First-principles data

- BGa2AlN4 (space group No. 111): PET-OMat-S (machine-learned potential) Hill shear modulus 139.9 GPa, Young's modulus (Voigt–Reuss–Hill average) 343.3 GPa, C11 348.6 GPa, C12 139.3 GPa, C13 148.4 GPa, C33 316.3 GPa
- Pd2Si (space group Fm-3m): MACE-MPA-0 (machine-learned potential) Hill shear modulus 44.41 GPa, Young's modulus (Voigt–Reuss–Hill average) 120.3 GPa, Poisson's ratio νH in the Hill approximation 0.354, longitudinal sound speed in the polycrystalline material 4.810 km s⁻¹, transverse acoustic velocity vT in polycrystalline form 2.287 km s⁻¹, θD^el 305.8 K; vs observed: Pd2Si (P-62m): Debye temperature = 337 K (calorimetric, low-temperature specific heat)
- Al4AsN3 (space group No. 215): PBEsol Hill shear modulus 68.79 GPa, Young's modulus (Voigt–Reuss–Hill average) 178.5 GPa, largest normal-mode wavenumber at the simulation cell's Brillouin-zone center 537.9 cm-1, mixing enthalpy with respect to F-43m AlAs and F-43m AlN 364.3 meV per atom, Poisson's ratio νH in the Hill approximation 0.297, HV (empirical estimate) 10.39 GPa
- rock-salt BaTe (space group Fm-3m): LDA Hill shear modulus 19.18 GPa, Young's modulus (Voigt–Reuss–Hill average) 48.78 GPa, C11 88.31 GPa, C12 9.17 GPa, C44 11.27 GPa
- hexagonal cadmium(II) telluride: PBEsol Hill shear modulus 13.80 GPa, Young's modulus (Voigt–Reuss–Hill average) 37.30 GPa, C11 61.01 GPa, C12 34.98 GPa, C13 28.19 GPa; vs observed: CdTe (F-43m): shear modulus = 13.9 GPa (polycrystal); CdTe (cubic, F-43m): Young's modulus = 36.52 GPa
- shandite (Ni3Pb2S2): PET-OMAD-S (machine-learned potential) Hill shear modulus 24.30 GPa, Young's modulus (Voigt–Reuss–Hill average) 64.98 GPa, C11 90.37 GPa, C12 55.12 GPa, C13 51.31 GPa, C33 101.7 GPa
- ordered Sc0.75Al0.25N (space group No. 139): PET-OMAD-S (machine-learned potential) Hill shear modulus 163.1 GPa, Young's modulus (Voigt–Reuss–Hill average) 390.4 GPa, C11 406.1 GPa, C12 103.7 GPa, C13 120.2 GPa, C33 431.9 GPa
- Ga2AlP2Sb (space group No. 8): PBEsol Hill shear modulus 42.06 GPa, Young's modulus (Voigt–Reuss–Hill average) 105.7 GPa, Poisson's ratio νH in the Hill approximation 0.256, HV (empirical estimate) 6.352 GPa, longitudinal sound speed in the polycrystalline material 5.486 km s⁻¹